Calculated properties

r2SCAN on HSE06 geometries run on HfO2 (Pca21), Ti on Hf's site, charge +1, spin 1/2, about C1 symmetry, nucleus: Hf with 7 O at 2.03 to 2.26 Å, 2.26 Å from the atom with the most spin (remark: hardly checked against measurements for such a metal; a lower, rearranged state exists; the electron may be partly the host's own; the isotropic part lacks core polarization) finished: isotropic ¹⁷⁷Hf hyperfine coupling a = -8.54 MHz, axial ¹⁷⁷Hf hyperfine coupling b (A∥ = a + 2b) = 0.40 MHz